{"compound": "Cu3Sn", "system": "slab cut parallel to the (0001) plane, with a thickness of about 8 Å", "method": "AM05", "density of electronic states g(E) within roughly 0.2 eV on either side of the Fermi level [states/eV per atom]": 0.289}
{"compound": "monoclinic NbWS2Se2", "space_group": "C2/m", "system": "2D form, 1L", "method": "r²SCAN+D3(BJ)", "density of electronic states g(E) within roughly 0.2 eV on either side of the Fermi level [states/eV per atom]": 0.461}
{"compound": "orthorhombic V3Cu(010) surface", "space_group": "Cmmm", "system": "thickness t = 9.7 Å", "method": "DFT (LDA)", "density of electronic states g(E) within roughly 0.2 eV on either side of the Fermi level [states/eV per atom]": 1.139}
{"compound": "orthorhombic Sc3Cu(010) surface", "space_group": "Immm", "system": "thickness t = 9.5 Å", "method": "HISS", "density of electronic states g(E) within roughly 0.2 eV on either side of the Fermi level [states/eV per atom]": 1.050}
{"compound": "cubic PtGaGe", "space_group": "F-43m", "method": "r²SCAN+SOC", "density of electronic states g(E) within roughly 0.2 eV on either side of the Fermi level [states/eV per atom]": 0.310, "average Fermi velocity [10⁵ m/s]": 9.162}
{"compound": "YScPd2", "system": "(110) film, about 7 Å thick, with Pt for the outermost Pd", "method": "DFT-r2SCAN", "density of electronic states g(E) within roughly 0.2 eV on either side of the Fermi level [states/eV per atom]": 0.637}
{"compound": "Ca3Mg4Y2", "system": "slab cut parallel to the (0001) plane, ~10 Å thick, indexed on the ordered crystal's axes, outermost Ca replaced by Sr", "method": "DFT-r2SCAN", "density of electronic states g(E) within roughly 0.2 eV on either side of the Fermi level [states/eV per atom]": 1.008}
{"compound": "PuSb", "space_group": "Fm-3m", "system": "(001) surface, 15.3 Å film", "method": "optB86b-vdW", "density of electronic states g(E) within roughly 0.2 eV on either side of the Fermi level [states/eV per atom]": 4.324, "spin polarization around the Fermi energy [%]": 97.95, "largest local spin magnetic moment μ_spin [μ_B]": 5.086}
{"compound": "orthorhombic La3Ni3Ge2(110) surface", "space_group": "Cmcm", "system": "thickness t = 7.8 Å", "method": "DFT-PBEsol", "density of electronic states g(E) within roughly 0.2 eV on either side of the Fermi level [states/eV per atom]": 0.744}
{"compound": "tetragonal CaIrSn3", "space_group": "I4mm", "method": "DFT-HSE06", "density of electronic states g(E) within roughly 0.2 eV on either side of the Fermi level [states/eV per atom]": 0.321}
{"compound": "rhombohedral Co2NiAl(11-20) surface", "space_group": "R3m", "system": "thickness t = 5.1 Å", "method": "DFT-PBEsol", "density of electronic states g(E) within roughly 0.2 eV on either side of the Fermi level [states/eV per atom]": 1.078, "spin polarization around the Fermi energy [%]": -62.72, "largest local spin magnetic moment μ_spin [μ_B]": 1.864}
{"compound": "tetragonal Ag5Cu4", "space_group": "I4/mmm", "method": "r²SCAN+SOC", "density of electronic states g(E) within roughly 0.2 eV on either side of the Fermi level [states/eV per atom]": 0.295}
{"compound": "tetragonal Rh4Pt(101) surface", "space_group": "I4/m", "system": "thickness t = 9.7 Å", "method": "DFT-PBEsol", "density of electronic states g(E) within roughly 0.2 eV on either side of the Fermi level [states/eV per atom]": 1.557}
{"compound": "tetragonal Ti5Te4(110) surface", "space_group": "I4/m", "system": "thickness t = 7.1 Å", "method": "r²SCAN+SOC", "density of electronic states g(E) within roughly 0.2 eV on either side of the Fermi level [states/eV per atom]": 0.723}
{"compound": "tetragonal MgSc2Au2(100) surface", "space_group": "P4/mbm", "system": "thickness t = 19.1 Å", "method": "BLYP", "remark": "doubtful: the cells may differ in a second way, such as a distortion that only some of them made, so their differences needn't come from the stated change", "density of electronic states g(E) within roughly 0.2 eV on either side of the Fermi level [states/eV per atom]": 0.792}
{"compound": "Ti3MoC4", "space_group": "R-3m", "method": "DFT-PBEsol", "density of electronic states g(E) within roughly 0.2 eV on either side of the Fermi level [states/eV per atom]": 0.289, "Hill-averaged shear modulus GH [GPa]": 207.8, "VRH Young's modulus [GPa]": 503.9, "C11 [GPa]": 568.0, "C12 [GPa]": 141.0, "C13 [GPa]": 168.7}
{"compound": "hexagonal Sc3NiGa3Ge2(10-10) surface", "space_group": "P-62m", "system": "thickness t = 17.2 Å", "method": "DFT (LDA)", "density of electronic states g(E) within roughly 0.2 eV on either side of the Fermi level [states/eV per atom]": 0.455}
{"compound": "orthorhombic VNbO4(100) surface", "space_group": "Cmm2", "system": "thickness t = 13.1 Å", "method": "DFT-HSE06", "density of electronic states g(E) within roughly 0.2 eV on either side of the Fermi level [states/eV per atom]": 0.079, "spin polarization around the Fermi energy [%]": 99.79, "largest local spin magnetic moment μ_spin [μ_B]": 1.579}
{"compound": "tetragonal Ti6RhCu", "space_group": "I4/mmm", "method": "HISS", "density of electronic states g(E) within roughly 0.2 eV on either side of the Fermi level [states/eV per atom]": 0.581}
{"compound": "tetragonal Nb5CrMn4(110) surface", "space_group": "P4/mmm", "system": "thickness t = 6.4 Å", "method": "DFT-r2SCAN", "density of electronic states g(E) within roughly 0.2 eV on either side of the Fermi level [states/eV per atom]": 0.697, "spin polarization around the Fermi energy [%]": -23.07, "largest local spin magnetic moment μ_spin [μ_B]": 3.098}
{"compound": "rhombohedral Mg2LaZn2Sn2", "space_group": "R-3m", "method": "DFT-r2SCAN", "density of electronic states g(E) within roughly 0.2 eV on either side of the Fermi level [states/eV per atom]": 0.275}
{"compound": "tetragonal TbRh2Ge2", "space_group": "I4/mmm", "method": "PBEsol+SOC", "density of electronic states g(E) within roughly 0.2 eV on either side of the Fermi level [states/eV per atom]": 1.781, "largest local spin magnetic moment μ_spin [μ_B]": 5.644, "magnitude of the largest atomic orbital magnetic moment [μ_B]": 1.707, "experiment": "ordered moment = 9.4 μB (for Tb)"}
{"compound": "monoclinic SnGe5(001) surface", "space_group": "P2_1/m", "system": "slab thickness 10.1 Å, H-passivated", "method": "DFT (LDA)", "density of electronic states g(E) within roughly 0.2 eV on either side of the Fermi level [states/eV per atom]": 0.023}
{"compound": "trigonal Ca2Au6Sb(10-10) surface", "space_group": "P-3m1", "system": "thickness t = 11.0 Å", "method": "DFT-HSE06", "density of electronic states g(E) within roughly 0.2 eV on either side of the Fermi level [states/eV per atom]": 0.289}
{"compound": "tetragonal PdTeI(001) surface", "space_group": "P4_2/mmc", "system": "thickness t = 11.2 Å", "method": "DFT-PBEsol", "density of electronic states g(E) within roughly 0.2 eV on either side of the Fermi level [states/eV per atom]": 0.241}
{"compound": "monoclinic PtNb2Te6", "space_group": "C2/m", "system": "2D form, 2L", "method": "DFT-r2SCAN", "density of electronic states g(E) within roughly 0.2 eV on either side of the Fermi level [states/eV per atom]": 0.243}
{"compound": "ZrMoGe", "space_group": "Pnma", "system": "(001) surface, 16.6 Å film", "method": "vdW-DF2", "density of electronic states g(E) within roughly 0.2 eV on either side of the Fermi level [states/eV per atom]": 0.581}
{"compound": "Mg2Pt4Pd2B", "system": "slab cut parallel to the (101) plane, ≈9-Å-thick layer, film plane {111} in the underlying cubic frame, outermost Mg exchanged for Hg", "method": "DFT-PBEsol", "remark": "doubtful", "density of electronic states g(E) within roughly 0.2 eV on either side of the Fermi level [states/eV per atom]": 0.572}
{"compound": "rhombohedral Sc4Pd2Al(0001) surface", "space_group": "R-3m", "system": "thickness t = 22.0 Å", "method": "DFT-r2SCAN", "density of electronic states g(E) within roughly 0.2 eV on either side of the Fermi level [states/eV per atom]": 0.642}
{"compound": "TaW3Si8", "space_group": "C2/m", "system": "(001) surface, 11.9 Å film", "method": "rev-vdW-DF2", "density of electronic states g(E) within roughly 0.2 eV on either side of the Fermi level [states/eV per atom]": 0.440}
{"compound": "ScNi2Sb", "space_group": "P63/mmc", "system": "(11-20) surface, 10.5 Å film", "method": "DFT-HSE06", "density of electronic states g(E) within roughly 0.2 eV on either side of the Fermi level [states/eV per atom]": 0.387}
{"compound": "hexagonal V2ZnN", "space_group": "P6_3/mmc", "method": "DFT-r2SCAN", "density of electronic states g(E) within roughly 0.2 eV on either side of the Fermi level [states/eV per atom]": 0.658}